First-principles data

Compound	Symmetry	Case	Theory	Remark	Result
RbH$_{2}$PO$_{3}$S	#8	-	GGA-PBEsol	-	formation energy per atom -1.60 eV per atom
GeSiS$_{2}$Se$_{2}$	#5	-	WC	-	effective mass of electrons 0.73 m_e
Al$_{2}$Ga$_{2}$P$_{2}$AsSb	#25	-	GFN1-xTB (tight binding)	-	v$_{L}$ (polycrystal) 5.165 km s⁻¹; transverse wave speed c$_{T}$ in a polycrystalline solid 2.760 km s⁻¹; Debye temperature (elastic) 322.1 K
CaMn$_{2}$As$_{2}$	#164	biaxial ε$_{∥}$ = +3%, (0001) plane	HSE	not the ground state; without LO-TO splitting	highest Γ-point phonon frequency 211 1/cm
VMo$_{3}$Cu$_{4}$Al$_{4}$	#107	pressure: 16 GPa	r²SCAN	-	calculated band gap 0.00 eV
Na$_{3}$TeO$_{3}$F$_{3}$	#146	pressure: 12 GPa	r²SCAN	-	V/N 11.3 A^3/atom
MgGeN2	R-3m	-	GGA-PBEsol	-	V/N 9.5 A^3/atom
GaAlSSe2	Cc	-1.5% biaxial strain in the (001) plane	HSE	-	longest Al bond length in the first coordination shell 2.430 Å; strain perpendicular to the (001) plane 0.392 %
SiSbSe$_{3}$	#148	-	rVV10	-	Voigt–Reuss–Hill shear modulus 14.67 GPa; polycrystalline Young's modulus (Hill) 37.91 GPa; C$_{11}$ 74.98 GPa; C$_{12}$ 28.57 GPa; C$_{13}$ 15.32 GPa; C$_{33}$ 33.26 GPa
BaIn$_{2}$P$_{2}$	#166	-	PET-OMAD-S (machine-learned potential)	-	Voigt–Reuss–Hill shear modulus 29.51 GPa; polycrystalline Young's modulus (Hill) 73.96 GPa; C$_{11}$ 96.40 GPa; C$_{12}$ 24.03 GPa; C$_{13}$ 28.82 GPa; C$_{33}$ 93.30 GPa
ZrNi$_{2}$P$_{2}$	#139	-	HSEsol	-	lowest Γ-point phonon frequency excluding acoustic modes (imaginary reported as negative) 163.6 1/cm
Ba2CdWO6 (barium cadmium tungsten oxide)	I4/m	-	GGA-PBEsol	-	mean clamped-ion dielectric constant 4.925; polarization-averaged long-wavelength refractive index 2.219; n$_{e}$ − n$_{o}$ 0.011
half-Heusler HfPtGe	-	pressure: 15 GPa	SCAN	-	calculated minimum direct band gap 2.267 eV
TaNbTi$_{2}$C$_{2}$	#156	using the TaNbMo$_{2}$C$_{2}$ cell parameters	r²SCAN	-	calculated band gap 0.00 eV
Ga2BAlN3As	Pm	-	r2SCAN-L	-	formation energy per atom -0.61 eV per atom
Cd$_{5}$Se$_{3}$Te$_{2}$	#160	uniaxial strain ∥ [0001]: -1.5%	MACE-MPA-0 (machine-learned potential)	-	strain-induced change in total energy 1.166 meV/atom; tension-positive uniaxial stress -0.754 GPa